w-AlN, complex of a S atom occupying a N lattice site and a Ge atom occupying an Al lattice site, charge +1, spin 1/2, about Cs symmetry, nucleus: N with 3 Al at 1.89 to 1.91 Å and 1 Ge at 1.91 Å, 1.91 Å from the atom with the most spin | PBEsol on HSE06 geometries (remark: this charge is never the stable one) | ¹⁴N isotropic hyperfine coupling constant: 43.0 MHz | dipolar hyperfine coupling T of ¹⁴N (A∥ = A_iso + 2T): 4.29 MHz | e²Qq/h (¹⁴N): 1.70 MHz | integrated spin magnetization in the atom's Voronoi volume: 0.096 electrons